Simulation summary

C3 N1 Zr4 (space group R-3m), O_N center, 1 out of 4 by SevenNet-l3i5 (machine-learned potential) → substitutional energy -1.79 eV
L10 NiZn, V_Zn× center, 32-atom supercell at +3% equibiaxial strain parallel to (001), Zn-rich growth conditions by DFT (PBE) → energy of formation 1.92 eV
CaF2-type cobalt disilicide, (111)-oriented surface, d_slab = 18.6 Å by DFT (r2SCAN) (remark: doubtful: it includes the strain energy of another functional's geometry) → specific surface energy 1.65 J/m^2
Ge1 Si1 (space group Ama2) by DFT (PBEsol) → calculated direct band gap 0.363 eV
hcp Pd (space group P63/mmc), (0001) surface, 4.6 Å film by optB86b-vdW → electronic DOS in a window of about ±0.2 eV centered on the Fermi energy 2.267 states/eV per atom
indium arsenide, film, in (110) orientation,, roughly 9 Å in thickness, outermost As sites occupied by N by HSE06@PBE (remark: doubtful: the gap is so narrow that the bands may be crossed or inverted) → calculated band gap 0.02 eV
KNaTa2O6 (space group P4/mmm), N substituting for O (4-fold site), 1 in 24 by DFT (r2SCAN) (remark: doubtful: it includes the strain energy of another functional's geometry) → substitutional energy 5.26 eV
As2Te3 (space group C2/m), neutral Te interstitial, 30-atom cell, Te-rich by optB88-vdW (remark: doubtful: it includes the strain energy of another functional's geometry) → energy of formation 3.53 eV
Pb3 S2 Se2 Sn5 Te4 (space group P1) by DFT (PBEsol) → mass density 7.013 g/cm³, mean distance to the closest neighbouring atom 2.922 Å, unit cell dimension a 7.488 Å, b 8.677 Å, cell parameter along the c axis 8.696 Å, average distance between Pb and its 6 nearest neighbours 3.086 Å
Br1 Cl3 Li4 (space group R-3m), (11-20)-oriented surface, d_slab = 9.3 Å by DFT (PBE) → mean distance to the closest neighbouring atom 2.469 Å, slab thickness between the outermost nuclei 7.994 Å, shortest interatomic distance 2.367 Å
Al1 In2 Sb3 (space group I-4m2) by HSE06@PBE → calculated band gap 0.87 eV
rock-salt yttrium monosulfide, (001)-oriented surface, d_slab = 11.1 Å by r2SCAN+rVV10 → workfunction 2.38 eV
Cu2TlTe2 (space group I4/mmm), (100) surface, 7.8 Å film by MACE-MPA-0 (machine-learned potential) → specific surface energy 0.22 J/m^2
In2 Mg3 O8 Si1 (space group P1), V_O× center (site 6 of 8), supercell of 28 atoms by DFT (r2SCAN) → maximum displacement of a host atom from its unrelaxed position 0.493 Å
C2 Hf1 Si1 (space group R3m), (11-20)-oriented surface, d_slab = 8.2 Å by DFT (PBEsol) → ionization potential (IP) 3.84 eV
aluminum thiophosphate (space group I-4), V_S× center, vs. pure elements, 30 atoms/cell by DFT (r2SCAN) → energy of formation 1.93 eV